BaPr3Cu4 (space group R-3m), element: Ba by a learned potential, harmonic, on a structure that the potential relaxed and DFT didn't => frequency of the softest zone-centre optic mode with a machine-learning interatomic potential (negative when imaginary) 31 cm^-1, highest Γ-point phonon frequency without LO-TO splitting (machine-learning potential) 209 cm^-1, minimum phonon frequency over cell-doubling q-points with a machine-learned interatomic potential (negative values denote imaginary frequencies) 13 cm^-1, largest imaginary phonon frequency from a machine-learning potential (given as negative, 0 if none) 0 cm^-1, maximum phonon frequency (machine-learning potential) 223 cm^-1, MLIP-predicted mean phonon wavenumber 108 cm^-1
orthorhombic metallic silver (space group C222_1, no. 20) by a learned potential, harmonic, on a structure that the potential relaxed and DFT didn't => frequency of the softest zone-centre optic mode with a machine-learning interatomic potential (negative when imaginary) 6 cm^-1, highest Γ-point phonon frequency without LO-TO splitting (machine-learning potential) 180 cm^-1, minimum phonon frequency over cell-doubling q-points with a machine-learned interatomic potential (negative values denote imaginary frequencies) 2 cm^-1, largest imaginary phonon frequency from a machine-learning potential (given as negative, 0 if none) 0 cm^-1, maximum phonon frequency (machine-learning potential) 180 cm^-1, MLIP-predicted mean phonon wavenumber 113 cm^-1
cubic BiCuSe2 (space group Fd-3m, no. 227), element: Cu by a learned potential, harmonic, on a structure that the potential relaxed and DFT didn't => frequency of the softest zone-centre optic mode with a machine-learning interatomic potential (negative when imaginary) 27 cm^-1, highest Γ-point phonon frequency without LO-TO splitting (machine-learning potential) 164 cm^-1, minimum phonon frequency over cell-doubling q-points with a machine-learned interatomic potential (negative values denote imaginary frequencies) -34 cm^-1, largest imaginary phonon frequency from a machine-learning potential (given as negative, 0 if none) -34 cm^-1, maximum phonon frequency (machine-learning potential) 173 cm^-1
tetragonal Sc2TiRe2GeB2 (space group I4cm, no. 108), element: Ge by a learned potential, harmonic, on a structure that the potential relaxed and DFT didn't => frequency of the softest zone-centre optic mode with a machine-learning interatomic potential (negative when imaginary) 102 cm^-1, highest Γ-point phonon frequency without LO-TO splitting (machine-learning potential) 566 cm^-1, minimum phonon frequency over cell-doubling q-points with a machine-learned interatomic potential (negative values denote imaginary frequencies) 73 cm^-1, largest imaginary phonon frequency from a machine-learning potential (given as negative, 0 if none) 0 cm^-1, maximum phonon frequency (machine-learning potential) 567 cm^-1, MLIP-predicted mean phonon wavenumber 284 cm^-1
hexagonal Ca2Hg11Pb5 (space group P-6m2, no. 187) by a learned potential, harmonic, on a structure that the potential relaxed and DFT didn't => frequency of the softest zone-centre optic mode with a machine-learning interatomic potential (negative when imaginary) -23 cm^-1, highest Γ-point phonon frequency without LO-TO splitting (machine-learning potential) 163 cm^-1, minimum phonon frequency over cell-doubling q-points with a machine-learned interatomic potential (negative values denote imaginary frequencies) -23 cm^-1, largest imaginary phonon frequency from a machine-learning potential (given as negative, 0 if none) -23 cm^-1, maximum phonon frequency (machine-learning potential) 167 cm^-1
Sr4HgSi (space group P21/m) by a learned potential, harmonic, on a structure that the potential relaxed and DFT didn't => frequency of the softest zone-centre optic mode with a machine-learning interatomic potential (negative when imaginary) 40 cm^-1, highest Γ-point phonon frequency without LO-TO splitting (machine-learning potential) 201 cm^-1, minimum phonon frequency over cell-doubling q-points with a machine-learned interatomic potential (negative values denote imaginary frequencies) 22 cm^-1, largest imaginary phonon frequency from a machine-learning potential (given as negative, 0 if none) 0 cm^-1, maximum phonon frequency (machine-learning potential) 205 cm^-1, MLIP-predicted mean phonon wavenumber 98 cm^-1
monoclinic TiWO5 (space group C2, no. 5) by a learned potential, harmonic, on a structure that the potential relaxed and DFT didn't => frequency of the softest zone-centre optic mode with a machine-learning interatomic potential (negative when imaginary) 46 cm^-1, highest Γ-point phonon frequency without LO-TO splitting (machine-learning potential) 1040 cm^-1, minimum phonon frequency over cell-doubling q-points with a machine-learned interatomic potential (negative values denote imaginary frequencies) -41 cm^-1, largest imaginary phonon frequency from a machine-learning potential (given as negative, 0 if none) -41 cm^-1, maximum phonon frequency (machine-learning potential) 1115 cm^-1
tetragonal LaGaN2 (space group I-42d, no. 122) by a learned potential, harmonic, on a structure that the potential relaxed and DFT didn't => frequency of the softest zone-centre optic mode with a machine-learning interatomic potential (negative when imaginary) 134 cm^-1, highest Γ-point phonon frequency without LO-TO splitting (machine-learning potential) 648 cm^-1, minimum phonon frequency over cell-doubling q-points with a machine-learned interatomic potential (negative values denote imaginary frequencies) -74 cm^-1, largest imaginary phonon frequency from a machine-learning potential (given as negative, 0 if none) -74 cm^-1, maximum phonon frequency (machine-learning potential) 676 cm^-1